Calculated properties

We ran r2SCAN+rVV10 on a substrate-free HfO2 film with a thickness of 8 cation layers, cut parallel to the (101) plane of the polar Pca21 crystal (c-axis polarization, 3 HF added to each side of the slab, in-plane cell area 36 Å²) (remark: not checked against measurements; it may have no barrier to the lower form; sensitive to the arrangement of H; only metastable; the k-mesh can miss a band edge) and found that its ionisation energy (polarization's positive face) is 6.10 eV, its ionisation energy (polarization's negative face) is 8.16 eV, its electron affinity (polarization's positive face) is 2.26 eV, its electron affinity (polarization's negative face) is 4.32 eV and its calculated band gap (counting any surface states) is 3.84 eV.
When a substrate-free ZrO2 film with a thickness of 5 cation layers, cut parallel to the (111) plane of the polar Pca21 crystal ([001] polar axis, added O coverage of 4 per 46 Å² on each face, bound as peroxide) is calculated with r2SCAN+rVV10 (remark: not checked against measurements; the k-mesh can miss a band edge), the ionisation energy (polarization's positive face) is 6.44 eV, the ionisation energy (polarization's negative face) is 7.66 eV, the electron affinity (polarization's positive face) is 4.16 eV, the electron affinity (polarization's negative face) is 5.38 eV and the calculated band gap (counting any surface states) is 2.27 eV.
When a slab model of the monoclinic Hf0.5Zr0.5O2 (010) surface (P21/c, free-standing, 6 cation layers) (alternating planes of hafnium and zirconium, uptake of 3 H2O per 27 Å² cell on each face) is calculated with HSE06 on r2SCAN+rVV10 geometries (remark: not checked against measurements; some molecules are loosely bound and turn easily; sensitive to the arrangement of H; the k-mesh can miss a band edge), the ionisation energy (face with the higher vacuum level) is 6.63 eV, the ionisation energy (face with the lower vacuum level) is 6.54 eV, the electron affinity (face with the higher vacuum level) is 1.11 eV, the electron affinity (face with the lower vacuum level) is 1.02 eV and the calculated band gap (counting any surface states) is 5.52 eV.